film of Ga4GeO8(20-1) on PbI2(0001) [4H polytype] by r2SCAN+rVV10 -> work per unit area to separate the interface into two free surfaces 0.21 J/m^2, minimum distance across the interface d_min 2.61 Å, interface dipole (ID) 0.15 eV
Ir(111) deposited on LiTaO3(10−10) by r2SCAN+rVV10 (remark: this method failed a lab check: a work of adhesion's change between two substrates) -> reversible work per unit area to separate the interface into two free surfaces 1.34 J/m^2, W_ad (capped at 2γ_metal) 1.34 J/m^2, equilibrium contact angle 123 °
film of BaMg2P2(0001) on cubic La2O3(110) by r2SCAN+rVV10 -> work per unit area to separate the interface into two free surfaces 1.19 J/m^2, minimum distance across the interface d_min 1.96 Å, interface dipole (ID) 1.65 eV
Pnma LaAsTe(100) on I-42d CuGaSe2(110) by r2SCAN+rVV10 -> work per unit area to separate the interface into two free surfaces 0.67 J/m^2, minimum distance across the interface d_min 2.43 Å, interface dipole (ID) -1.93 eV
CoAl(110) deposited on KBr(110) by r2SCAN+rVV10 (remark: this method failed a lab check: a work of adhesion's change between two substrates) -> reversible work per unit area to separate the interface into two free surfaces 0.43 J/m^2, W_ad (capped at 2γ_metal) 0.43 J/m^2, equilibrium contact angle 147 °
film of V2AlC(0001) on CuS2(100) by r2SCAN+rVV10 -> work per unit area to separate the interface into two free surfaces 4.83 J/m^2, minimum distance across the interface d_min 2.24 Å, contact potential difference V_CPD -0.40 eV
film of Ca2Ta2O7(100) on NdN(100) by r2SCAN+rVV10 -> work per unit area to separate the interface into two free surfaces 1.75 J/m^2, minimum distance across the interface d_min 1.95 Å, interface dipole (ID) 2.37 eV
film of CoSn(10-10) on 1T'-MoTe2(001) by r2SCAN+rVV10 -> work per unit area to separate the interface into two free surfaces 0.95 J/m^2, minimum distance across the interface d_min 2.50 Å, contact potential difference V_CPD -0.39 eV
film of Ni3P(110) on hexagonal BN(0001) by r2SCAN+rVV10 (remark: this method failed a lab check: work of separation) -> work per unit area to separate the interface into two free surfaces 0.52 J/m^2
Cu(111) deposited on ZrN(110) by r2SCAN+rVV10 -> reversible work per unit area to separate the interface into two free surfaces 2.73 J/m^2, W_ad (capped at 2γ_metal) 2.73 J/m^2, equilibrium contact angle 62 °, equilibrium interfacial distance d_0 2.25 Å
CuPd(110) deposited on ZrN(110) by r2SCAN+rVV10 -> reversible work per unit area to separate the interface into two free surfaces 3.34 J/m^2, W_ad (capped at 2γ_metal) 3.34 J/m^2, equilibrium contact angle 45 °, equilibrium interfacial distance d_0 2.00 Å
Co(0001) deposited on BP(110) by r2SCAN+rVV10 (remark: this method failed its lab check) -> reversible work per unit area to separate the interface into two free surfaces 3.01 J/m^2, W_ad (capped at 2γ_metal) 3.01 J/m^2, equilibrium contact angle 79 °
film of Fe(110) on YN(100) by r2SCAN+rVV10 (remark: this method failed a lab check: work of separation) -> work per unit area to separate the interface into two free surfaces 2.05 J/m^2
film of Y2Ti2O7(110) on GeS(001) by r2SCAN+rVV10 -> work per unit area to separate the interface into two free surfaces 0.56 J/m^2, minimum distance across the interface d_min 1.88 Å, interface dipole (ID) -1.57 eV
P42/mnm V8N(100) on Fd-3m HfW2(110) by r2SCAN+rVV10 -> work per unit area to separate the interface into two free surfaces 5.43 J/m^2, minimum distance across the interface d_min 2.32 Å, contact potential difference V_CPD 1.00 eV
R-3m LaSb5O12(10-14) on P2/c ScTaO4(110) by r2SCAN+rVV10 -> work per unit area to separate the interface into two free surfaces 1.10 J/m^2, minimum distance across the interface d_min 1.99 Å, interface dipole (ID) 0.02 eV
film of La2Hf2O7(110) on CaPtO3(110) by r2SCAN+rVV10 -> work per unit area to separate the interface into two free surfaces 1.61 J/m^2, minimum distance across the interface d_min 2.05 Å, interface dipole (ID) -0.48 eV
Fm-3m Cs2TeCl6(110) on Fm-3m PbSe(110) by r2SCAN+rVV10 -> work per unit area to separate the interface into two free surfaces 0.38 J/m^2, minimum distance across the interface d_min 2.53 Å, interface dipole (ID) 0.12 eV
film of Pd5B2(100) on GaAs(110) by r2SCAN+rVV10 (remark: this method failed a lab check: work of separation) -> work per unit area to separate the interface into two free surfaces 1.86 J/m^2
film of hexagonal CdSe(10-10) on HfGeO4(112) by r2SCAN+rVV10 -> work per unit area to separate the interface into two free surfaces 0.48 J/m^2, minimum distance across the interface d_min 1.83 Å, interface dipole (ID) 0.16 eV
film of CoPt(001) on TiAlN2(001) [rock salt (100)] by r2SCAN+rVV10 -> work per unit area to separate the interface into two free surfaces 3.53 J/m^2, minimum distance across the interface d_min 2.50 Å, contact potential difference V_CPD 2.62 eV
Pm-3m YZn(110) on Pa-3 ZnSe2(110) by r2SCAN+rVV10 (remark: this method failed a lab check: work of separation) -> work per unit area to separate the interface into two free surfaces 3.31 J/m^2
K(110) deposited on Mo2C(111) by r2SCAN+rVV10 -> reversible work per unit area to separate the interface into two free surfaces 1.07 J/m^2, W_ad (capped at 2γ_metal) 0.26 J/m^2, equilibrium contact angle 0 °, equilibrium interfacial distance d_0 1.93 Å
film of PtIn2(110) on tetragonal HfO2(100) by r2SCAN+rVV10 (remark: this method failed a lab check: work of separation) -> work per unit area to separate the interface into two free surfaces 0.83 J/m^2
Fm-3m LuS(100) on Pnma CaTiO3(010) by r2SCAN+rVV10 (remark: this method failed a lab check: work of separation) -> work per unit area to separate the interface into two free surfaces 2.77 J/m^2
RuAl(110) on Al-ended Ti2AlC(0001) (211 MAX structure) by r2SCAN+rVV10 (remark: this method failed its lab check) -> reversible work per unit area to separate the interface into two free surfaces 3.97 J/m^2, W_ad (capped at 2γ_metal) 3.97 J/m^2, equilibrium contact angle 62 °
film of RuO2(110) on ScPd3(100) by r2SCAN+rVV10 -> work per unit area to separate the interface into two free surfaces 3.20 J/m^2, minimum distance across the interface d_min 2.04 Å, contact potential difference V_CPD 1.34 eV
film of LaMg(100) on YB4(110) by r2SCAN+rVV10 -> work per unit area to separate the interface into two free surfaces 3.72 J/m^2, minimum distance across the interface d_min 2.69 Å, contact potential difference V_CPD -2.35 eV
film of Ge2Sb2Te5(0001) on RbLuSe2(0001) by r2SCAN+rVV10 -> work per unit area to separate the interface into two free surfaces 0.30 J/m^2, minimum distance across the interface d_min 3.80 Å, interface dipole (ID) 2.54 eV
film of PdHg(110) on TaN(10-11) [P-6m2] by r2SCAN+rVV10 -> work per unit area to separate the interface into two free surfaces 3.38 J/m^2, minimum distance across the interface d_min 2.59 Å, contact potential difference V_CPD 0.17 eV
film of NbB2(10-11) on SrNb4O6(001) by r2SCAN+rVV10 -> work per unit area to separate the interface into two free surfaces 1.54 J/m^2, minimum distance across the interface d_min 2.41 Å, contact potential difference V_CPD 3.08 eV
film of ZnSnAs2(110) on AgAlSe2(101) by r2SCAN+rVV10 -> work per unit area to separate the interface into two free surfaces 0.62 J/m^2, minimum distance across the interface d_min 2.48 Å, interface dipole (ID) 0.20 eV